Calculated properties

Calculations on RbAlO2 (rubidium aluminate) (space group Fd-3m, #227) with DFT (r2SCAN) yield a crystal density of 3.71 g/cm^3, a ΔE vs. competing phases of 22 meV atom⁻¹ and a cohesive energy of 5.27 eV per atom. With DFT (r2SCAN), we obtain for YAlS3 (space group Pnma) a crystal density of 3.34 g/cm^3, a ΔE vs. competing phases of 141 meV atom⁻¹ and a cohesive energy of 5.01 eV per atom. Calculations on TiGeO4 (space group Cmmm, #65) with r2SCAN+U+rVV10 yield a crystal density of 5.19 g/cm^3 and a ΔE vs. competing phases of 11 meV atom⁻¹. Calculations on MgCd2ZnTe4 (space group I-4, #82) with DFT (r2SCAN) yield a crystal density of 5.17 g/cm^3, a ΔE vs. competing phases of 8 meV atom⁻¹ and a cohesive energy of 2.48 eV per atom. With DFT (r2SCAN), we obtain for YAu3Ga2 (space group C2/m, #12) a crystal density of 11.99 g/cm^3, a ΔE vs. competing phases of 7 meV atom⁻¹, a cohesive energy of 3.92 eV per atom and a density of states at the Fermi level of 0.29 per eV per atom. With r2SCAN+rVV10, we obtain for Ga4SnSb2Te (space group I-42m, #121) a crystal density of 5.51 g/cm^3, a ΔE vs. competing phases of 21 meV atom⁻¹ and a cohesive energy of 3.15 eV per atom. With DFT (r2SCAN), we obtain for PbTaSe2 (space group P-6m2, #187) a crystal density of 9.68 g/cm^3, a ΔE vs. competing phases of 74 meV atom⁻¹, a cohesive energy of 4.63 eV per atom and a density of states at the Fermi level of 0.38 per eV per atom. Calculations on L12 Fe3Ge with DFT (r2SCAN) yield a crystal density of 8.13 g/cm^3, a ΔE vs. competing phases of -18 meV atom⁻¹, a cohesive energy of 4.54 eV per atom and a density of states at the Fermi level of 0.35 per eV per atom. With r2SCAN+U, we obtain for BaMo2(PO4)3 (space group Cc, #9) a crystal density of 4.00 g/cm^3. Calculations on ilmenite-type lithium metaarsenate with DFT (r2SCAN) yield a crystal density of 4.54 g/cm^3, a ΔE vs. competing phases of -39 meV atom⁻¹ and a cohesive energy of 4.31 eV per atom. In experiments on LiAsO3 (C2/c), the density is 3.66 g/cm³ (single crystal, pycnometry). With DFT (r2SCAN), we obtain for YSn2 (space group Cmmm, #65) a crystal density of 6.54 g/cm^3, a ΔE vs. competing phases of 146 meV atom⁻¹, a cohesive energy of 4.04 eV per atom and a density of states at the Fermi level of 0.47 per eV per atom. Calculations on Y6Mg5Sn (space group Cmmm, #65) with DFT (r2SCAN) yield a crystal density of 3.94 g/cm^3, a ΔE vs. competing phases of 25 meV atom⁻¹, a cohesive energy of 3.30 eV per atom and a density of states at the Fermi level of 0.88 per eV per atom. Calculations on AgCuIn10S16 (space group P-4m2, #115) with hybrid DFT (HSE06) yield a crystal density of 4.83 g/cm^3 and a ΔE vs. competing phases of -1 meV atom⁻¹. With DFT (r2SCAN), we obtain for PaCF (space group C2/m, #12) a crystal density of 10.19 g/cm^3, a ΔE vs. competing phases of 10 meV atom⁻¹ and a cohesive energy of 6.96 eV per atom. Calculations on NiRu3 (space group P63/mmc, #194) with DFT (r2SCAN) yield a crystal density of 11.75 g/cm^3, a ΔE vs. competing phases of 119 meV atom⁻¹, a cohesive energy of 5.77 eV per atom and a density of states at the Fermi level of 1.09 per eV per atom. Calculations on Ag6ScF12 (space group R-3, #148) with DFT (r2SCAN) yield a crystal density of 5.46 g/cm^3, a ΔE vs. competing phases of 9 meV atom⁻¹ and a cohesive energy of 3.56 eV per atom. Calculations on Bi2AlSe4Br (space group C2/m, #12) with r2SCAN+rVV10 yield a crystal density of 6.68 g/cm^3, a ΔE vs. competing phases of 22 meV atom⁻¹ and a cohesive energy of 3.30 eV per atom. Calculations on changchengite (BiIrS) with DFT (r2SCAN) yield a crystal density of 12.16 g/cm^3, a ΔE vs. competing phases of -31 meV atom⁻¹ and a cohesive energy of 4.46 eV per atom. Experiment gives BiIrS (P213) a density of 12.41 g/cm³ (pyrite type, 298 K, ordered, X-ray density). Calculations on La3Ni2B2N3 (space group I4/mmm, #139) with DFT (r2SCAN) yield a crystal density of 7.06 g/cm^3, a ΔE vs. competing phases of 14 meV atom⁻¹, a cohesive energy of 5.93 eV per atom and a density of states at the Fermi level of 0.35 per eV per atom. In the lab, La3Ni2B2N3 (I4/mmm) shows a density of 6.942 g/cm³ (tetragonal, calculated from X-ray cell). Calculations on Hf(CN2)2 (hafnium carbodiimide) (space group Pbcn, #60) with DFT (r2SCAN) yield a crystal density of 3.80 g/cm^3, a ΔE vs. competing phases of 24 meV atom⁻¹ and a cohesive energy of 6.46 eV per atom. Calculations on half-Heusler TaRhSn with DFT (r2SCAN) yield a crystal density of 11.47 g/cm^3, a ΔE vs. competing phases of -111 meV atom⁻¹ and a cohesive energy of 6.08 eV per atom. Calculations on Ag2InF6 (space group P321, #150) with DFT (r2SCAN) yield a crystal density of 5.40 g/cm^3, a ΔE vs. competing phases of 27 meV atom⁻¹, a cohesive energy of 3.42 eV per atom and a density of states at the Fermi level of 0.28 per eV per atom. With r2SCAN+U, we obtain for CeMnTeO6 (space group P-31c) a crystal density of 5.90 g/cm^3 and a ΔE vs. competing phases of 34 meV atom⁻¹. With DFT (r2SCAN), we obtain for NaYSiO4 (sodium yttrium orthosilicate) (space group Pnma, #62) a crystal density of 3.70 g/cm^3, a ΔE vs. competing phases of -32 meV atom⁻¹ and a cohesive energy of 6.24 eV per atom.